Simulation summary

Within r²SCAN, LaAg2Al2 (P4/nmm, #129) is found to have a DOS at E_F of 0.61 per eV per atom. La2MnAl3 (P63/mmc, #194) was studied in r²SCAN, where its DOS at E_F equals 0.48 per eV per atom. Within r²SCAN, Ti4CoNi (F-43m, #216) is found to have a DOS at E_F of 0.86 per eV per atom. Within r²SCAN, LaCoSi3 (I4mm, #107) is found to have a DOS at E_F of 0.37 per eV per atom. Within r²SCAN, La3Ni7Ga4 (C2/m, #12) is found to have a DOS at E_F of 0.53 per eV per atom. TiV2Al2 (P4/mbm) was studied in r²SCAN, where its DOS at E_F equals 0.60 per eV per atom. YNi5P3 (Cmcm, #63) was studied in r²SCAN, where its DOS at E_F equals 0.53 per eV per atom. Mg3WRh4 (I4/mmm, #139) was studied in r²SCAN, where its DOS at E_F equals 0.22 per eV per atom.